DFT results

formula; space group; functional; result
GeSi₈C; R3m, No. 160; PBEsol; lowest optical phonon at the zone centre (negative if imaginary) 68.16 cm⁻¹
AgCuZn₂; Pmm2, No. 25; PBEsol; bulk modulus 124 GPa